Simulation summary

Al5S6 (C2/m) by PET-OMat-S (machine-learned potential) → lowest ω_opt(Γ) (< 0 if imaginary) 133.6 cm^-1
MoAu3Te4 (P-43m) by MACE-MPA-0 (machine-learned potential) → lowest ω_opt(Γ) (< 0 if imaginary) 17.68 cm^-1
TiMoCN (P4/mmm) by optB88-vdW → lowest ω_opt(Γ) (< 0 if imaginary) 184.8 cm^-1
Mo3S5Se (P3m1) by GFN1-xTB (tight binding) (remark: doubtful: it relaxed to a cell whose proportions differ from the given one's by over 8%) → lowest ω_opt(Γ) (< 0 if imaginary) 20.51 cm^-1
Sc6Ru3Rh2 (Immm) by PET-OMat-S (machine-learned potential) → lowest ω_opt(Γ) (< 0 if imaginary) 85.21 cm^-1
In3AlSb3P (P3m1) by PET-OMAD-S (machine-learned potential) → lowest ω_opt(Γ) (< 0 if imaginary) 28.94 cm^-1
LaVMnP2 (I-4m2) by r2SCAN meta-GGA (remark: doubtful) → lowest ω_opt(Γ) (< 0 if imaginary) 106.5 cm^-1
Ti4InGa (C2/m) by SevenNet-0 (machine-learned potential) (remark: doubtful: it relaxed to a cell whose proportions differ from the given one's by over 8%) → lowest ω_opt(Γ) (< 0 if imaginary) 34.26 cm^-1
WMoPt2 (Cmmm) by BEEF-vdW → lowest ω_opt(Γ) (< 0 if imaginary) 43.55 cm^-1
Mn2Fe3Pd2Ni3 (P4/mmm) by DFT (PBEsol) → lowest ω_opt(Γ) (< 0 if imaginary) 63.83 cm^-1
C2H7ClN4O4Te (P-1) by rVV10 → lowest ω_opt(Γ) (< 0 if imaginary) 32.30 cm^-1
Sr3NiBi2O9 (P-3m1) by DFT (PBEsol) → lowest ω_opt(Γ) (< 0 if imaginary) -128.8 cm^-1